Simulation summary

formula, space group, theory, density of states at the Fermi level [per eV per atom]
Ca3Pd3Sn, Cmcm, DFT (r2SCAN), 0.51
In5Sn2, C2/m, DFT (r2SCAN), 0.40
tetragonal SrCuAuSn₂, I-4m2, DFT (r2SCAN), 0.31
orthorhombic PdPtZn₆, Fmmm, DFT (r2SCAN), 0.28
orthorhombic CaRu₂GeN, Cmcm, DFT (r2SCAN), 0.51
MnP-type IrSi, Pnma, DFT (r2SCAN), 0.35
Sr2AgGa4Al3, P-4m2, DFT (r2SCAN), 0.29
orthorhombic PtAuZn, Amm2, DFT (r2SCAN), 0.18
orthorhombic Hf₃Ni₂Zn₉, Immm, DFT (r2SCAN), 0.40
HfZrTiAl, I-4m2, DFT (r2SCAN), 1.15
rhombohedral La₂Au₃, R-3m, DFT (r2SCAN), 0.85
hexagonal Zr₅Sb₃N, P6₃/mcm, DFT (r2SCAN), 0.63
orthorhombic Ba₂EuCu₃O₇, Pmmm, DFT (r2SCAN), 0.23
Zr6ZnGa, P4/mmm, DFT (r2SCAN), 0.89
orthorhombic Eu₂AgSi₃, Fddd, DFT (r2SCAN), 0.50
Sc2AuN, Cmcm, DFT (r2SCAN), 0.62